Calculated properties

[harmonic transition-state theory on optB88-vdW//rev-vdW-DF2] surface reaction CHCO_ads → CH_ads + CO_ads over Mo(321) (remark: the same calculation in rev-vdW-DF2 missed its lab check on barriers; the saddle has no imaginary mode on a rigid slab): log10 of the forward rate constant in s⁻¹ at 200 °C = 5.6, log10 of the forward rate constant in s⁻¹ at 300 °C = 7.0, log10 of the forward rate constant in s⁻¹ at 400 °C = 8.0, log10 of the reverse rate coefficient in s⁻¹ per surface site at 300 °C, for unit coverages of the reacting species = 5.0
[harmonic transition-state theory on r²SCAN+rVV10//rev-vdW-DF2] the reaction Ru(C6H6)(tmm)* → Ru(cyclo[CCHCHCHCHCH])(tmm)* + H* on Ru(0001), tmm: trimethylenemethane (remark: the same calculation in rev-vdW-DF2 missed its lab check on barriers): log10 of the forward rate constant in s⁻¹ at 200 °C = 6.6, log10 of the forward rate constant in s⁻¹ at 300 °C = 7.7, log10 of the forward rate constant in s⁻¹ at 400 °C = 8.4, log10 of the reverse rate coefficient in s⁻¹ per surface site at 300 °C, for unit coverages of the reacting species = -24.2, log10 of the reaction probability per gas-surface collision at 300 °C = 0.0